DFT results

At the PBEsol level, Mn3Co3Sn2 [Amm2] (-3% biaxial strain in the (001) plane) shows a computed bandgap of 0.00 eV.

According to r2SCAN, pyrochlore Ca<sub>2</sub>Nb<sub>2</sub>O<sub>7</sub> (+1% (110) biaxial strain) has a computed bandgap of 1.94 eV. When unstrained Ca2Nb2O7 (phase not stated) is measured, the band gap is 4.3 eV (powder).